First-principles data

slab of orthorhombic Hf0.5Zr0.5O2 between the (001) faces of two tungsten electrodes, with a further 6.0 O atoms per square nanometre, interstitial H (0.4 Å outside the electrode's outer plane that the polarization points towards; nearest its centre are H at 0.0 Å, W at 1.9 Å and W at 1.9 Å) in a stack
functional: PBEsol on r²SCAN geometries
remark: atoms' shifts narrowly missed their lab check; one small model of the interface; the stack has a lower, rebuilt form
initial-state W 4f binding energy shift due to the defect, for a single atom 2.9 Å from the defect centre: -0.05 eV
initial-state W 4f binding energy shift due to the defect, for a single atom 3.0 Å from the defect centre: 0.00 eV
initial-state W 4f binding energy shift due to the defect, for a single atom 3.1 Å from the defect centre: 0.03 eV
initial-state W 4f binding energy shift due to the defect, for a single atom 3.8 Å from the defect centre: -0.05 eV
initial-state W 4f binding energy shift due to the defect, for a single atom 3.9 Å from the defect centre: -0.02 eV
mean defect-induced chemical shift of the tungsten 4f binding energy (initial state, 2 atoms at 4.0 Å from the defect centre): -0.01 eV